We ran hybrid DFT (HSE06) on KN2SO2F5 (P21/m) and found that its calculated band gap of the monolayer is 5.50 eV.
When an O monovacancy (VO) in BaAl2O(BO3)2 (R32) (at (0.03, 0.57, 0.93), Wyckoff 18f) is calculated with r²SCAN with HSE06 band edges, the no-phonon line energy for electron trapping by the defect in charge state +2 is 3.62 eV, the structural relaxation energy after a defect of charge +2 captures an electron is 2.19 eV, the mean phonon energy of the q → q − 1 electron-capture transition with q = +2 is 35 meV, the lower limit of the Huang-Rhys parameter for electron capture at q = +2 is 63.0, the classical barrier for nonradiative electron capture in the +2 charge state is 0.23 eV and the photoluminescence peak energy for radiative recombination of a conduction-band electron with the defect in charge state +2 is 1.43 eV.